First-principles data

PtAl2 in I4/mmm (-2% biaxial strain in the (001) plane) was studied in EAM (force field), where its min. optical phonon freq. at Γ (imag. as negative) equals 165.0 cm⁻¹.
Within PET-OMat-S (machine-learned potential), Ta3ZrSi4 in Pm, No. 6 is found to have a min. optical phonon freq. at Γ (imag. as negative) of 115.2 cm⁻¹.
Ge3Si in P-3m1 (+1.6% uniaxial strain along [0001], other dimensions held) was studied in Tersoff (force field), where its min. optical phonon freq. at Γ (imag. as negative) equals 79.08 cm⁻¹.
1T-hafnium diselenide in P-3m1, No. 164 was studied in DFT (LDA), where its min. optical phonon freq. at Γ (imag. as negative) equals 95.80 cm⁻¹.
Within DFT (PBEsol), Ba2ZnWO6 (barium zinc tungstate) in Fm-3m, No. 225 (+2.4% strain along [110], no Poisson relaxation) is found to have a min. optical phonon freq. at Γ (imag. as negative) of 81.74 cm⁻¹, a mean electronic dielectric constant ε_∞ of 4.981 and a directionally averaged long-wavelength refractive index of 2.232.
Within revPBE+D3(BJ), cubic perovskite lanthanum aluminate ((001) biaxial strain, ε = -1%) is found to have a min. optical phonon freq. at Γ (imag. as negative) of 177.2 cm⁻¹.
hcp iron was studied in EAM (force field), where its min. optical phonon freq. at Γ (imag. as negative) equals 99.52 cm⁻¹.
PbMgSeTe in R3m was studied in PET-MAD-S 1.6 (machine-learned potential), where its min. optical phonon freq. at Γ (imag. as negative) equals 57.52 cm⁻¹.
Within DFT (PBEsol), PbGe2Te3 in P-3m1, No. 164 is found to have a min. optical phonon freq. at Γ (imag. as negative) of -36.02 cm⁻¹.
Within SevenNet-l3i5 (machine-learned potential), Li4Ti2SnSiO10 in P-4m2 is found to have a min. optical phonon freq. at Γ (imag. as negative) of -95.33 cm⁻¹.
Sn3N4 (tin nitride) in P31c, No. 159 was studied in DFT (PBEsol), where its min. optical phonon freq. at Γ (imag. as negative) equals 57.73 cm⁻¹.
Within DFT (PBE), HfPbO4 in P-4m2 (on the lattice of HfZrO4) is found to have a min. optical phonon freq. at Γ (imag. as negative) of 85.41 cm⁻¹.
Within PET-MAD-S 1.6 (machine-learned potential), Al3In2NP4 in R3m, No. 160 is found to have a min. optical phonon freq. at Γ (imag. as negative) of 41.47 cm⁻¹.
AlGa2P3 in P3m1, No. 156 was studied in DFT (PBEsol), where its min. optical phonon freq. at Γ (imag. as negative) equals 70.54 cm⁻¹, its mean electronic dielectric constant ε_∞ equals 9.851 and its directionally averaged long-wavelength refractive index equals 3.139.
NiCoFePt in Pmm2, No. 25 was studied in MACE-MPA-0 (machine-learned potential), where its min. optical phonon freq. at Γ (imag. as negative) equals 103.0 cm⁻¹.
CuInSe2 (copper indium diselenide) in P3m1, No. 156 ((0001) biaxial strain, ε = -1%) was studied in DFT (PBEsol), where its min. optical phonon freq. at Γ (imag. as negative) equals 29.65 cm⁻¹.
Within rVV10, GeBi2Sb2S7 in P3m1, No. 156 is found to have a min. optical phonon freq. at Γ (imag. as negative) of -45.55 cm⁻¹.
Within DFT (PBE), Ti2NBr in P-6m2, No. 187 ((0001) biaxial strain, ε = +2%) is found to have a min. optical phonon freq. at Γ (imag. as negative) of 137.6 cm⁻¹.
Within PET-OMat-S (machine-learned potential), SbFeO3 in R3m is found to have a min. optical phonon freq. at Γ (imag. as negative) of 178.4 cm⁻¹.
TaHfC2 in P4/mmm, No. 123 was studied in DFT (r2SCAN), where its min. optical phonon freq. at Γ (imag. as negative) equals 159.9 cm⁻¹.
Within DFT (PBE), ZnCdS2 in P-4m2, No. 115 is found to have a min. optical phonon freq. at Γ (imag. as negative) of 69.14 cm⁻¹.
Within GFN1-xTB (tight binding), Ga4P3As in Amm2, No. 38 is found to have a min. optical phonon freq. at Γ (imag. as negative) of 60.83 cm⁻¹.
Within DFT (PBEsol), antiperovskite InLa3N ((001) biaxial strain, ε = -3%) is found to have a min. optical phonon freq. at Γ (imag. as negative) of 73.43 cm⁻¹.
CoCuAl in I4mm was studied in DFT (PBEsol), where its min. optical phonon freq. at Γ (imag. as negative) equals 209.6 cm⁻¹.